Calculated properties

compound & space group & case & functional & remark & result & observed \\
\hline
cubic Au₄Al(111) & #198 & terminated by 3 Au over 3 Au and 3 Au and, on the other side, terminated by 3 Au over 3 Al & r2SCAN & - & mean surface energy 0.98 J/m²; mean tensile surface stress averaged over directions 1.9 N/m & - \\
trigonal AgTaNbS₄ & #156 & - & r2SCAN+rVV10 & - & layer thickness between outermost nuclei 10.37 Å; layer strain when freed 0.0 %; layer spacing in the crystal 13.40 Å; shortest contact between layers 3.60 Å & - \\
orthorhombic UOsB₄(010) & #65 & terminated by U over 2 B & r2SCAN & - & work function 3.10 eV & - \\
L21 ScPd₂Al(100) & - & terminated by a half layer of Pd over ScAl & r2SCAN & - & work function 4.29 eV & - \\
monoclinic LaYS₃(100) & #11 & terminated by S over Y (out of YS), S (out of YS) and LaS, from the bulk band edges & HSE06 & - & electron affinity 4.27 eV & - \\
inverse spinel NiAl₂O₄ & #74 & - & r2SCAN+U & - & net moment 0.00 μB/atom & - \\
tetragonal CrAu₄ & #87 & neutral Au vacancy, Au-rich conditions & r2SCAN & - & defect formation energy 0.79 eV & - \\
stannite Cu₂HgGeS₄ & #121 & - & r2SCAN & - & energy above hull 0.0 meV/atom; cohesive energy 3.37 eV/atom; density 5.52 g/cm³; formation energy with spin-orbit coupling -0.381 eV/atom & density = 5.5339 g/cm³ (low-temperature tetragonal, calculated from X-ray cell) \\
cubic K₂LiGaF₆ & #225 & Ga interstitial, at the chemical potential limit most favorable to the defect & r2SCAN with HSE06 band edges & - & formation energy with Fermi level in mid gap 1.82 eV & - \\
monoclinic InIrO₄(001) & #14 & terminated by O over O and InIr & r2SCAN & - & surface energy 1.53 J/m2 & - \\
Ga2Te5 & I4/m & (110) surface, ending in half a plane of Te over Te and Te, from the bulk band edges & HSE06 & - & electron affinity 3.87 eV & - \\
Cs5Nb2S4Cl9 & Immm & interstitial H & HSE06 & further charges may be stable & transition level above valence band (+1/-1) 1.16 eV; transition level below conduction band (+1/-1) 1.52 eV & - \\
orthorhombic Ni₃B & #62 & dilute N substitutional on B & r2SCAN & - & heat of solution at saturation 2.63 eV; change of volume 0.2 Å³ per solute atom & - \\
CaNb2O4 & Pbcm & O vacancy, site 4d at 0.49 0.64 0.25, in the growth that favours it most & r2SCAN with HSE06 band edges & - & formation energy with Fermi level in mid gap 1.19 eV & - \\
baddeleyite-type HfO₂ & - & complex of a Sn substitutional on Hf and a Sn substitutional on Hf & r2SCAN & - & metastable transition level above valence band (0/-1) 3.96 eV; metastable transition level above valence band (-1/-2) 3.52 eV; metastable transition level above valence band (-2/-3) 4.41 eV & - \\
monoclinic Ba₂LaBiO₆ & #12 & - & r2SCAN & - & energy of formation -2.60 eV/atom & - \\
wurtzite BeO & P63mc & O vacancy & PBE0 & - & transition level above valence band (+2/+1) 4.40 eV; transition level above valence band (+1/0) 4.46 eV; transition level above valence band (0/-2) 8.80 eV & - \\
tetragonal Ag₂HgSnS₄ & #121 & S vacancy & HSE06 & further charges may be stable & transition level above valence band (+2/0) 0.36 eV; transition level below conduction band (+2/0) 0.60 eV & - \\
monoclinic MgSiAsP & #9 & Fe substitutional on Mg & r2SCAN with HSE06 band edges & - & unpaired electrons (charge +1) 5; unpaired electrons (charge 0) 4; unpaired electrons (charge -1) 3 & - \\
triclinic Y₃CuO₆ & #2 & Y vacancy, Wyckoff position 2i (0.39, 0.47, 0.73) & r2SCAN with HSE06 band edges & further charges may be stable & transition level above valence band (-1/-2) 1.73 eV; transition level below conduction band (-1/-2) 0.53 eV; transition level above valence band (-2/-3) 1.79 eV; transition level below conduction band (-2/-3) 0.46 eV & - \\
tetragonal BaAgTeF(102) & #129 & terminated by AgF over Te & r2SCAN+rVV10 & - & surface energy 0.51 J/m2 & - \\
rhombohedral LaAlO3 & R-3c & F on O's site next to a vacancy of Al & HSE06 & the host may rearrange around F_O–v_Al(+2); the host may rearrange around v_Al(+1) & binding energy (positive if they attract) (F_O(+1) + v_Al(+1) → F_O–v_Al(+2)) 0.83 eV & - \\
cubic perovskite BaNbO₃ & #221 & neutral O vacancy, O-rich conditions & r2SCAN & - & unrelaxed formation energy 6.82 eV; change of net moment 0.0 μB & - \\
χ-WCo₃ & - & dilute Si impurity & r2SCAN & it replaces Co; with a chemical potential of 0.0 eV for the replaced atom & heat of solution from its element -0.72 eV & - \\